DFT results

monoclinic CrRh3Ir2 (space group P21/m)
functional: r2SCAN
mean Bader charge (Cr): 1.07 e
mean Bader charge (Rh): -0.11 e
mean Bader charge (Ir): -0.37 e